We ran HSE on calcium disulfide (space group I4/mcm) and found that its calculated VBM–CBM gap is 2.18 eV.
We ran r²SCAN on TaMoN (space group P4/nmm) and found that its (ρλ)_c is 81.67 10⁻¹⁶ Ω m².
We ran r²SCAN on Cs1 F3 K2 (space group P-3m1) and found that its E_form is -2.90 eV/atom.
When Ir3 V1 (space group P63/mmc) is calculated with r²SCAN, the a-axis length is 5.425 angstrom, the lattice parameter c is 4.325 angstrom, the density is 18.91 g/cm^3 and the average nearest-neighbor distance is 2.666 angstrom.